Compound	Space group	System	Method	Remark	Result
ZrPo (101̄0)	P6₃/mmc, no. 194	6.5 Å slab	DFT-PBEsol	doubtful	D(E) averaged from about 0.2 eV below to about 0.2 eV above EF 0.518 states/eV per atom
PtPd₂In intermetallic	P4/mmm, no. 123	Au_{Pd} defect, 6.25% Au doping	DFT-PBEsol	-	D(E) averaged from about 0.4 eV below to about 0.4 eV above EF 0.733 states/eV per atom
Hf2Mn3Ga	R-3m	neutral Mn-on-Ga antisite, 24-atom cell	DFT (LDA)	doubtful	cell spin magnetic moment 0.020 μB
calcium lanthanum zirconium oxide (CaLa₂ZrO₆)	R3̄, no. 148	(101̄0) surface, 6.9 Å slab	HISS+SOC	-	EA 1.60 eV
NiAu4Cu2	I4/mmm	-	OFR2	-	D(E) averaged from about 0.4 eV below to about 0.4 eV above EF 0.479 states/eV per atom
Y₂Ni₂Sn intermetallic	Immm, no. 71	(010) surface, 8.3 Å slab	DFT-HSE06	-	theoretical E_gap 0.00 eV
molybdenum vanadium rhenium telluride (Mo₂VReTe₈)	Imm2, no. 44	Moᵢ× defect, 24-atom supercell	r2SCAN+rVV10	doubtful	largest atomic shift in the host crystal 0.508 Å
Ti6AuAs2	P-62m	(10-10) surface, 6.1 Å film	DFT-PBEsol	-	D(E) averaged from about 0.2 eV below to about 0.2 eV above EF 1.662 states/eV per atom
Cd₃ZnS₃Te	P3m1, no. 156	Te_{S}× defect (next to 4 Cd), 32-atom cell, chemical potentials of the pure elements	DFT-HSE06	-	formation enthalpy 0.70 eV
KIrS2	R3m	-	HISS+SOC	-	theoretical Eg (direct) 3.032 eV
Mg₄GaSn intermetallic	P4/mmm, no. 123	-	r2SCAN+D3(BJ)-ATM	-	D(E) averaged from about 0.2 eV below to about 0.2 eV above EF 0.346 states/eV per atom
La₂Ni₂Au intermetallic	Cmmm, no. 65	(100) surface, 7.8 Å slab	DFT-r2SCAN	-	average nearest-neighbor distance 2.587 Å; slab thickness between the outermost nuclei 5.811 Å; closest atom–atom distance 2.366 Å